| crystal | case | theory | remark | result |
|---|---|---|---|---|
| SiO2/4H-SiC(11-20) interface with one nearby C atom replaced by Si | distance to interface 1: 6.8 Å, within 4H-SiC, site coordination: 4 Si | DFT-HSE06 | one site in one model; this method missed its lab check | Fermi-contact term A_iso for Si-29, atom of highest spin density, q = +1 -3.8 MHz |
| silicon vacancy (V_Si) in the vicinity of the Si(001)-Si4O5N2 interface | 7.7 Å into the Si from interface 1, Si coordination 4 | DFT-HSE06 | one site in one model; this method missed its lab check | Fermi-contact term A_iso for Si-29, atom of highest spin density, q = -1 -333.4 MHz |